Calculated properties

Crystal; System; Functional; Remark; Result
amorphous SiO2 with 4.1 OH per 100 Å² of surface; reaction OH* + benzotriazole → C6H4N3* + H2O, A = 1.45 nm², P = 10 Pa; transition-state theory on HSE06-D3(BJ)//r2SCAN+rVV10; "r2SCAN+rVV10 missed its lab check on sticking probabilities; one patch of a glass that a learned potential made; the slab has a lower form"; "Arrhenius activation energy at 250 °C, relative to the adsorbed state 1.37 eV; decadic logarithm of the rate coefficient in s⁻¹ for reaction out of the adsorbed state at 250 °C -0.6; log10 kr (reverse reaction, kr in s⁻¹) at 250 °C 8.6; log10 of the reaction probability per surface collision at 250 °C -5.3"
F/NH-terminated amorphous Si3N4 (4.3 F nm⁻², 4.3 NH nm⁻²); "reaction BuSH → SBu* + H* (by S-H scission, opening one of the surface's Si-N bonds; BuSH = butanethiol), A = 1.16 nm², P = 10 Pa"; transition-state theory on ωB97M-V//r2SCAN+rVV10; "r2SCAN+rVV10 missed its lab check on sticking probabilities; its edge-sharing tetrahedra may be unusually reactive; one patch of a glass that a learned potential made; the slab has a lower form"; "Arrhenius activation energy at 250 °C, relative to the adsorbed state 1.17 eV; decadic logarithm of the rate coefficient in s⁻¹ for reaction out of the adsorbed state at 250 °C 0.5; log10 kr (reverse reaction, kr in s⁻¹) at 250 °C 3.5; log10(forward TOF / s⁻¹) at 250 °C, without the back reaction -5.4"
bare W(110) slab; "reaction MoCl5 → MoCl4* + Cl* at a full inhibitor layer of 1,3-diisopropylimidazol-2-ylidene (bound by IiPr → C9H15N2* + ½ H2; 1.3 per nm²), A = 1.48 nm², P = 10 Pa"; transition-state theory on rev-vdW-DF2//r2SCAN+rVV10; "not checked against measurements; an unconfirmed saddle; the inhibitors move aside, over an unknown barrier; with estimated vibrations"; "Arrhenius activation energy at 400 °C, relative to the adsorbed state 0.17 eV; decadic logarithm of the rate coefficient in s⁻¹ for reaction out of the adsorbed state at 400 °C 12.0; log10 of the reaction probability per surface collision at 400 °C 0.0"
amorphous Al2O3 with 7.2 OH per 100 Å² of surface; reaction acetone → acetone* (bound by its C and its O), A = 1.11 nm², P = 10 Pa; transition-state theory on optB88-vdW//r2SCAN+rVV10; "r2SCAN+rVV10 missed its lab check on sticking probabilities; a lower path may exist; includes a surface proton's move; one patch of a glass that a learned potential made; the slab has a lower form"; "Arrhenius activation energy at 250 °C, relative to the adsorbed state 1.12 eV; decadic logarithm of the rate coefficient in s⁻¹ for reaction out of the adsorbed state at 250 °C 1.2; log10(forward TOF / s⁻¹) at 250 °C, without the back reaction -2.4"
bare Ru(0001); "reaction [C5H6O2]H* + Ta(NMe2)5 → [C5H6O2]Ta(NMe2)4* + HNMe2 (Ta(NMe2)5 = pentakis(dimethylamido)tantalum) at a full inhibitor layer of acetylacetone (enol) (bound by Hacac → C5H7O2* + ½ H2; 2.5 per nm²), less one molecule per cell,, 1.57 nm² cell, gas at 10 Pa"; transition-state theory on r2SCAN+rVV10; "not checked against measurements; with estimated vibrations"; "Arrhenius activation energy at 250 °C, relative to the adsorbed state 0.37 eV; log₁₀ of the Arrhenius prefactor for the surface reaction starting from the adsorbed state, in s⁻¹, at 250 °C 9.0; decadic logarithm of the rate coefficient in s⁻¹ for reaction out of the adsorbed state at 250 °C 5.5; log10 kr (reverse reaction, kr in s⁻¹) at 250 °C 5.9; Arrhenius activation energy of the gaseous product's desorption step, 250 °C 0.92 eV; log10(A_des / s⁻¹) for the gaseous product at 250 °C 17.1"